Simulation summary

Co2O14P4Si (space group No. 15); r2SCAN+U; mean Bader basin volume (Co): 9.5 Å³; mean Bader basin volume (Si): 2.7 Å³; mean Bader basin volume (P): 2.8 Å³; mean Bader basin volume (O): 15.4 Å³
AgGdRbTe3 (space group No. 63); r2SCAN+rVV10; states at the Fermi level: 0.62 per eV per atom
AsLiMnO5 (space group No. 2); r2SCAN+U; field gradient Vzz (Li): -0.181 ×10²¹ V/m²; field gradient's asymmetry (Li): 0.72; quadrupole coupling size (Li): 0.175 MHz; highest NQR line (Li): 0.095 MHz; field gradient Vzz (As): -2.98 ×10²¹ V/m²; field gradient's asymmetry (As): 0.78
CaPt4Au8 (space group I4/mmm); r²SCAN; nearest neighbours (Pt–Au): 2.72 Å; nearest neighbours (Ca–Au): 3.06 Å